Formula & Symmetry & Theory & Volume [Å³ per atom] \\
\hline
AuLaSrGe & F4̄3m, no. 216 & PET-OMat-S (machine-learned potential) & 27.7 \\
Al₅CuNi₄ & P4/mmm, no. 123 & r2SCAN meta-GGA & 11.9 \\
GaInPbO₄ & Imma, no. 74 & HSE06 hybrid DFT & 13.7 \\
Ag2CdGeS4 & Pmn21 & r2SCAN meta-GGA & 23.0 \\
Co₃Mn & R3̄m, no. 166 & MACE-MPA-0 (machine-learned potential) & 11.2 \\
Cr₄Mo & I4/m, no. 87 & DFT (PBEsol) & 12.1 \\
W₅Ta₄Ti & P4/mmm, no. 123 & DFT (PBEsol) & 16.3 \\
FeWV₂ & Fm3̄m, no. 225 & DFT (PBEsol) & 12.8 \\